Calculated properties

According to r2SCAN+D3(BJ), Sn substituting for Ga (Sn_Ga) in MAX-phase GaMo2C (1 in every 8 substituted) has a DOS within ~0.4 eV of EF of 0.559 states/eV per atom. At the HSE06 hybrid DFT level, tetragonal GaZnNi (P4_2/mmc, no. 131) shows a DOS within ~0.4 eV of EF of 0.271 states/eV per atom. At the r2SCAN meta-GGA level, Ag substituting for Cu in Pd3CuGa2 (C2/c) (1 in 4) shows a DOS within ~0.4 eV of EF of 0.253 states/eV per atom. At the r2SCAN+rVV10 level, a neutral Si vacancy (next to 2 Si and 8 W) in W9NiSi6 (C2) (32-atom cell) shows a DOS within ~0.4 eV of EF of 0.456 states/eV per atom. According to HSE06 hybrid DFT, a neutral Ta vacancy (V_Ta) in hexagonal W4TaN5 (P-6m2, no. 187) (40-atom supercell) has a DOS within ~0.4 eV of EF of 0.345 states/eV per atom. At the r2SCAN+rVV10 level, Au substituting for Nb in C15 NbCr2 (Fd-3m) (1 in 8) shows a DOS within ~0.4 eV of EF of 0.896 states/eV per atom. At the r2SCAN+SOC level, rhombohedral CuPt4Se8 (R-3m, no. 166) (remark: doubtful: the k-mesh, or the interpolation on it, may be too coarse) shows a DOS within ~0.4 eV of EF of 0.260 states/eV per atom. According to HISS, Pd substituting for Sn (Pd_Sn) in NiAs-type CuSn (doped with 12.5% palladium) has a DOS within ~0.4 eV of EF of 0.275 states/eV per atom. At the r2SCAN meta-GGA level, cubic RuTiSr2O6 (Fm-3m, no. 225) (remark: doubtful) shows a DOS within ~0.4 eV of EF of 0.230 states/eV per atom. According to vdW-DF-cx, a neutral Cu interstitial defect (Cu_i) in monoclinic ordered TaWS0.5Se3.5 (Pm, no. 6) (24-atom supercell) has a DOS within ~0.4 eV of EF of 0.407 states/eV per atom. According to SG4, CoCuIn3 (P3m1) has a DOS within ~0.4 eV of EF of 0.441 states/eV per atom. According to PBEsol+SOC, orthorhombic Ni4GdSi (Cmmm, no. 65) has a DOS within ~0.4 eV of EF of 0.623 states/eV per atom, a maximum site-projected spin moment of 6.753 μ_B and a maximum absolute m_orb over all atomic sites of 0.039 μ_B.